At the r2SCANh level, NaBiTi$_2$O$_2$F$_8$ (P1, No. 1) shows a net spin moment of 0.00 μB per atom.
According to PBEsol, Ba3La2Ge2Se4 (R-3m) has a K$_0$ of 52 GPa.